Simulation summary

HISS predicts that SbSO (I4/mmm) (uniaxial strain ∥ [110]: -1%) has a mean atomic volume of 17.0 A^3/atom.